DFT results

At the r2SCAN meta-GGA level, Mn2AsP in Pmma shows a colour CIELAB (L*) of 77, a colour CIELAB (a*) of 2, a colour CIELAB (b*) of 12 and a colour CIELAB (C*) of 12.